Task: estimate the ωB97M-V/C-PCM//B3LYP-D4 result for the aqueous cleavage of the Si-H bond of SiH2(SiH3)-H (a cluster model of silicon) by HF (3 further explicit waters, etchant at 1 mol/L, direct path with no adduct) (remark: this method missed its lab check; the change with temperature is unreliable).
Answer: decadic logarithm of the Eyring–Polanyi rate per bond in s⁻¹ at 80 °C with etchant at 1 mol dm⁻³ -2.7

Q: What does PBE0-D3(BJ)/SMD//B3LYP-D4 give for aqueous Si–N bond cleavage by HF and H<sub>3</sub>O⁺ at a Si(NH<sub>2</sub>)-NH corner site of the Si<sub>4</sub>(NH)<sub>6</sub> cage model of silicon nitride (other corners H-terminated) (1 M pre-complexed etchant, +3 explicit H2O, direct reaction, no adduct formed) (remark: this method missed its lab check; the change with temperature is unreliable; ωB97M-V's Si-N barriers are far below those from measured etch rates)?
A: The log10 of the Eyring rate constant per bond (s⁻¹) at 80 °C and 1 M preassociated etchant is 9.8.

Task: estimate the r2SCAN-D4/SMD//B3LYP-D4 result for the aqueous cleavage of the Si-Si bond of Si(SiH3)2(OH)-SiH3 (a cluster model of silicon) by NH3 (3 further explicit waters, etchant at 1 mol/L, direct path with no adduct) (remark: this method missed its lab check; the change with temperature is unreliable).
Answer: decadic logarithm of the Eyring–Polanyi rate per bond in s⁻¹ at 80 °C with etchant at 1 mol dm⁻³ -7.1

Q: What does ωB97M-V/C-PCM//B3LYP-D4 give for the aqueous cleavage of the Si-O bond of Si(C2H5)(OH)2-OSiH3 (a cluster model of a low-k film or a silane's monolayer) by HF2⁻ (1 M etchant, 3 more waters treated explicitly, associative channel) (remark: this method missed its lab check; the change with temperature is unreliable; a lower path may exist)?
A: The decadic logarithm of the Eyring–Polanyi rate per bond in s⁻¹ at 80 °C with etchant at 1 mol dm⁻³ is 1.7.

Task: estimate the ωB97M-V/C-PCM//B3LYP-D4 result for In–N bond cleavage in InCl<sub>2</sub>(H<sub>2</sub>O)-NH<sub>2</sub> (a cluster model of InN) by HBr in aqueous solution (extra explicit H2O: 3, etchant: 1 mol/L, preassociated, pathway: metal binds incoming ligand first) (remark: this method missed its lab check; the change with temperature is unreliable; the metal has fewer neighbors than in many solids, so may react far more easily than its film; the metal may hold too few waters; ωB97M-V's barriers on metals are below measured ones).
Answer: log10 of the Eyring rate constant per bond (s⁻¹) at 80 °C and 1 M preassociated etchant 4.9

Q: What does LC-ωPBE-D3(BJ)/SMD//B3LYP-D4 give for the aqueous oxidation of the Si-H bond of Si(SiH3)(PH2)(OH)-H (a cluster model of silicon with phosphorus) by HO2⁻ (3 extra explicit H2O, [etchant] = 1 M, multistep oxidation pathway) (remark: this method missed its lab check; the change with temperature is unreliable)?
A: The decadic logarithm of the Eyring–Polanyi rate per bond in s⁻¹ at 80 °C with etchant at 1 mol dm⁻³ is 0.8.

Task: estimate the r2SCAN-D4/SMD//B3LYP-D4 result for Ga–N bond cleavage in GaCl<sub>2</sub>(H<sub>2</sub>O)-NH<sub>2</sub> (a cluster model of GaN) by HBr in aqueous solution (extra explicit H2O: 3, etchant: 1 mol/L, preassociated, pathway: metal binds incoming ligand first) (remark: this method missed its lab check; the change with temperature is unreliable; the metal has fewer neighbors than in many solids, so may react far more easily than its film; the metal may hold too few waters; ωB97M-V's barriers on metals are below measured ones).
Answer: log10 of the Eyring rate constant per bond (s⁻¹) at 80 °C and 1 M preassociated etchant 5.0

Task: estimate the PBE0-D3(BJ)/SMD//B3LYP-D4 result for Ge-Si bond rupture by the OH⁻ anion in aqueous media for the native-oxide-capped SiGe cluster model Ge(OSiH<sub>3</sub>)(SiH<sub>3</sub>)<sub>2</sub>-SiH<sub>3</sub> (1 M etchant, 3 more waters treated explicitly, associative channel) (remark: this method missed its lab check; the change with temperature is unreliable; rough, as its top isn't a saddle; ωB97M-V's barriers for Ge and SiGe are far above those from measured etch rates).
Answer: decadic logarithm of the Eyring–Polanyi rate per bond in s⁻¹ at 80 °C with etchant at 1 mol dm⁻³ -4.3